Within r2SCAN+rVV10, Ac4GaCl5 (space group Immm) is found to have a volume of 33 Å³/atom.

Within r2SCAN+U, Br12Ce7Ir (space group R-3, rhombohedral) is found to have a volume of 37 Å³/atom.

LaMgPd (space group Pnma, orthorhombic) was studied in r²SCAN, where its volume equals 24 Å³/atom.

Within r2SCAN+rVV10, ordered Cs0.5Rb0.125K0.375I (space group R-3m, rhombohedral) is found to have a volume of 50 Å³/atom.